First-principles data

crystal & space group & system & theory & result \\
\hline
cubic potassium niobium hydride KNbH3 & Pm-3m, cubic & +2% equibiaxial strain in (111), other strain components zero & DFT-PBE & elastic strain energy 4.191 meV per atom; average in-plane normal stress (+ tensile, − compressive) 2.799 GPa \\
trigonal ordered W0.25Mo0.75Se0.75Te1.25 & P3m1, trigonal & - & DFT (LDA) & calculated bandgap 0.4 eV \\